- Mg3Au5 [Cmmm, no. 65]: r²SCAN mean Bader basin volume (Mg) 5.6 Å³, mean Bader basin volume (Au) 24.5 Å³
- NaMn2S4 [P2/m, no. 10]: r²SCAN volume 20.0 Å³/atom
- YAgAu2Zn2 [P-3m1]: r²SCAN states at the Fermi level per eV per atom of its element (Y 4d) 0.80, states at the Fermi level per eV per atom of its element (Ag 4d) 0.042, states at the Fermi level per eV per atom of its element (Au 5d) 0.064, states at the Fermi level per eV per atom of its element (Zn 3d) 0.006
- Ta6AlSn [Pm-3]: r²SCAN states at the Fermi level 1.44 per eV per atom
- NaInCr4S8 [F-43m, no. 216]: r²SCAN magnetisation 0.51 T
- Y2Pt3GeSi4 [P-4m2, no. 115]: r²SCAN mean Bader basin volume (Y) 15.2 Å³, mean Bader basin volume (Pt) 25.1 Å³, mean Bader basin volume (Ge) 18.1 Å³, mean Bader basin volume (Si) 12.6 Å³
- Rh8Pd [I4/mmm, no. 139]: r²SCAN interband ε2 (3 eV) 16, interband ε2 (5 eV) 3.9
- Y2CuGa [P4/mmm]: r²SCAN wavelength (dip in reflectance) 420 nm, reflectance (dip in reflectance) 46 %
- Cu2Au4AlSn [R-3m, no. 166]: r²SCAN shear modulus 13.3 GPa, Young's modulus 38.5 GPa, Poisson ratio 0.44, density 13.4 g/cm³, hydrostatic bulk modulus 109 GPa, universal anisotropy index 45
- YRh5Si2 [Immm, no. 71]: r²SCAN permittivity at 633 nm (ε1) -4.9, permittivity at 633 nm (ε2) 20
- Sc4P2SeS [I-4m2, no. 119]: r²SCAN unscreened plasma energy of free electrons 4.48 eV, least unscreened plasma energy over polarisations 3.53 eV, lowest plasmon 1.53 eV, width of clear window above plasmon 0.00 eV, sunlight absorbed by an opaque piece 55 %, daylight through a 10 nm film 58 %
- Ta2Co12P7 [P-6, no. 174]: r²SCAN nearest neighbours (Co–P) 2.12 Å, nearest neighbours (Ta–P) 2.71 Å
- NpI2Br [C2/m]: r2SCAN+rVV10 shifted to the HSE06 gap refractive index at long wavelengths 2.06, electronic permittivity 4.24, refractive index at 589 nm 2.18, birefringence at long wavelengths 0.173, birefringence at 589 nm 0.299, onset of direct absorption at 1 per μm 2.65 eV
- Mn5Ge3Br16 [Cm, no. 8]: r2SCAN+U+rVV10 nearest neighbours (Mn–Br) 2.66 Å, nearest neighbours (Ge–Br) 2.76 Å
- K2Sr2PuO6 [C2/m, no. 12]: r2SCAN+U site moments (Pu) 2.15 μB
- Ba [Im-3m, no. 229]: r²SCAN shear modulus 5.9 GPa, Young's modulus 14.4 GPa, Poisson ratio 0.22, density 3.51 g/cm³, hydrostatic bulk modulus 8.5 GPa, universal anisotropy index 1.4 [experiment: shear modulus 4.8 GPa, Young's modulus 12.4 GPa (BCC, 298 K), Poisson's ratio 0.28 (bcc), density 3594 kg/m³, or 3.594 g/cm³ (bcc), bulk modulus 10.3 GPa (300 K)]